First-principles data

compound, symmetry, system, functional, remark, result
hexagonal rhodium (Rh), P63/mmc, "(10-10) face, Rh-terminated, with 2 Rh beneath", r2SCAN, -, outer atoms move out from slab middle (Rh) -0.14 Å
cubic V1 W3, Fm-3m, "(110) face, V1 W3-terminated, with V1 W3 beneath", r2SCAN, -, outer atoms move out from slab middle (V) -0.07 Å; outer atoms move out from slab middle (W) -0.06 Å
triclinic O12 Y4 Zr3, P-1, "vacant Zr site, 2i site, fractional coordinates 0.15, 0.6, 0.33, growth regime where this defect forms most readily", r²SCAN with HSE06 band edges, -, formation energy with Fermi level at valence band top (charge -4) 14.10 eV
monoclinic Cu2 In2 S1 Te3, C2, "(110) face, Cu-terminated, with Te beneath, from the bulk band edges", r²SCAN+rVV10, -, electron affinity 4.53 eV
ZrS3, P21/m, "As on S's site, site 2e at 0.03 0.25 0.83", DD-RSH-CAM, -, transition level above valence band (0/-1) 1.48 eV; transition level below conduction band (0/-1) 0.76 eV
monoclinic calcium metavanadate (CaV2O6), C2/m, vanadium-on-Ca antisite defect, HSE06, -, transition level above valence band (+3/+2) 0.80 eV; transition level below conduction band (+3/+2) 3.70 eV; transition level above valence band (+2/+1) 1.89 eV; transition level below conduction band (+2/+1) 2.61 eV; transition level above valence band (+1/0) 3.47 eV; transition level below conduction band (+1/0) 1.04 eV
β-Ga2O3, C2/m, Li on Ga's site next to N on O's site, HSE06, -, binding energy (positive if they attract) (Li_Ga(+1) + N_O(+2) → Li_Ga–N_O(+3)) 4.24 eV; binding energy (positive if they attract) (Li_Ga(0) + N_O(+2) → Li_Ga–N_O(+2)) 3.44 eV; binding energy (positive if they attract) (Li_Ga(0) + N_O(+1) → Li_Ga–N_O(+1)) 2.63 eV; binding energy (positive if they attract) (Li_Ga(-1) + N_O(+1) → Li_Ga–N_O(0)) 1.70 eV; binding energy (positive if they attract) (Li_Ga(-2) + N_O(0) → Li_Ga–N_O(-2)) -0.26 eV; binding energy (positive if they attract) (Li_Ga(-2) + N_O(-1) → Li_Ga–N_O(-3)) -1.57 eV
orthorhombic Co1 Cs2 O3, Cmce, "(021) face, Cs-terminated, with O (out of CoO), Cs, O, Co (out of CoO), O and 2 O beneath", r²SCAN+U, -, surface energy 0.25 J/m2
orthorhombic Hf1 O4 Sn1, Cmmm, "(110) face, O-terminated, with Hf beneath and, on the other side, O-terminated, with Sn beneath", r2SCAN, -, mean surface energy 1.45 J/m²; empty surface states below conduction bottom 0.16 eV; mean tensile surface stress averaged over directions 1.2 N/m
Mg4TiN4, P-1, "Mg vacancy, site 2i at 0.24 0.98 0.09", HSE06, -, transition level above valence band (0/-2) 1.07 eV; transition level below conduction band (0/-2) 1.72 eV
aluminum nitride (AlN), -, "Ga-for-Al substitution, at the chemical potential limit most favorable to the defect", r²SCAN with HSE06 band edges, -, formation energy with Fermi level in mid gap 0.10 eV
orthorhombic Al4 Ba1 O7, Pmn21, "Ti-for-Al substitution, Wyckoff position 4b at (0.12, 0.68, 0.48)", r²SCAN with HSE06 band edges, -, unpaired electrons (charge +1) 0.00; unpaired electrons (charge 0) 1; unpaired electrons (charge -1) 0.00
rhombohedral sodium hexachlorozirconate (Na2ZrCl6), R-3, -, r²SCAN+rVV10, -, nearest neighbours (Zr–Cl) 2.48 Å; nearest neighbours (Na–Cl) 2.77 Å
trigonal Mg2 Sb2 Sr1, P-3m1, "(10-12) face, Sb-terminated, with Mg beneath", r²SCAN+rVV10, -, tensile surface stress averaged over directions 0.0 N/m
hexagonal As2 Ca1 Ga2, P63/mmc, "Te-for-As substitution, at the chemical potential limit most favorable to the defect", r²SCAN with HSE06 band edges, further charges may be stable, formation energy with Fermi level in mid gap 1.82 eV
wurtzstannite Cu2HgGeS4, -, "Al-for-Ge substitution, at the chemical potential limit most favorable to the defect", r²SCAN with HSE06 band edges, -, formation energy with Fermi level in mid gap 0.43 eV